First-principles data

HSE06 on r²SCAN geometries run on non-crystalline InGaZnO₄ formed by cooling at 3 kelvin per picosecond, O atom (bonded to 1 In and 2 Ga; 2.52 Å from the defect) at interstitial H (charge -1; as H on metal; nearest metals Zn at 1.8 Å, In at 2.0 Å, In at 2.4 Å, Ga at 2.7 Å and Ga at 2.7 Å) (remark: such values missed their lab check; a learned potential made the glass; usually not the lowest form at this charge) finished: quadrupole coupling C_Q of ¹⁷O = 3.81 MHz